Simulation summary

## rhombohedral NaDyS2 [R-3m]
rev-vdW-DF2 results
heat of formation: -1.95 eV/atom

## monoclinic BaCuCdF7 [P2_1/c]
r2SCAN+U results
density ρ: 5.38 g cm⁻³
energy above the convex hull of competing phases: 6 meV/atom